According to HSE06, the (100) face of LaPdCuSn₂ [P4/nmm, tetragonal] (thickness t = 6.7 Å) (remark: doubtful: it includes the strain energy of another functional's geometry) has a surface energy per unit area of 1.13 J m⁻².

At the HSE06 level, a Zn-on-Ga substitution in In₃GaBi₄ [P-43m, cubic] (site fraction 1/4) shows a substitution energy of -0.02 eV.

According to HSE06, CoNi₂Cu₂ [P-3m1, trigonal] (remark: doubtful: the cells may be in different spin or electronic states, so their differences needn't come from the stated change) has an electronic DOS in a window of about ±0.2 eV centered on the Fermi energy of 0.443 states/eV per atom, a spin polarization P close to the Fermi level of -48.93 % and a maximum local spin moment of 2.152 μ_B.

According to rVV10, Ca6RuO8 [Fm-3m] has an electronic DOS in a window of about ±0.4 eV centered on the Fermi energy of 0.262 states/eV per atom, a spin polarization P close to the Fermi level of -98.21 % and a maximum local spin moment of 1.451 μ_B.

At the sX-LDA level, the (110) face of IrAl₃ [Pnma, orthorhombic] (thickness t = 7.8 Å) shows an E_vac − EF of 4.41 eV.

At the HSE06 level, the (100) surface of ZnO [Pbca] (8.2 Å film) shows a surface energy per unit area of 0.61 J m⁻².

According to r2SCAN, an O-on-N substitution (site 1 of 5) in Hf₃TiN₄ [C2/m, monoclinic] (site fraction 1/24) has an electronic DOS in a window of about ±0.4 eV centered on the Fermi energy of 0.357 states/eV per atom.

At the HSE06 level, GeTe2 [P41212] (remark: doubtful: two programs disagree under PBEsol) shows a unit-cell edge length c of 9.492 Å.